Task: estimate the r2SCAN+SOC result for RhPt2Al3 in P4/mmm.
Answer: formation enthalpy -1.0 eV per atom

Task: estimate the rev-vdW-DF2 result for a neutral vacant Hf site (14-fold site) in Zr2Hf2O in #123 (40-atom cell, chemical potentials of the pure elements) (remark: doubtful: it includes the strain energy of another functional's geometry).
Answer: ΔE_f 2.6 eV

Q: What does GGA-PBEsol give for Ca3Cd4 in Immm?
A: The formation enthalpy is -0.3 eV per atom.

Task: estimate the r2SCAN+D3(BJ) result for Ru substituting for Ge in GeS2 in P42/nmc (1 in 8) (remark: doubtful).
Answer: net spin magnetic moment per cell 1.999 μ_B and highest spin moment of any atom 0.954 μ_B

Task: estimate the HSE result for a neutral vacant La site in Rh2LaP2 in #154 (30-atom cell, chemical potentials of the pure elements) (remark: doubtful: it includes the strain energy of another functional's geometry).
Answer: ΔE_f 4.0 eV

Q: What does GGA-PBEsol give for a neutral Ti antisite on the Ga site in GaTi4SiC2 in #187 (32-site supercell)?
A: The electronic DOS in a window of about ±0.4 eV centered on the Fermi energy is 0.487 states/eV per atom.

Q: What does HSE give for the (111) face of PdFr2Br6 in #225 (d_slab = 18.6 Å)?
A: The conduction band minimum below the vacuum level is 4.8 eV.

Q: What does HISS+SOC give for a (110) thin film of GaInAs2 (approximately 8 Å thick, with P on the outermost As sites)?
A: The computed bandgap is 2.0 eV.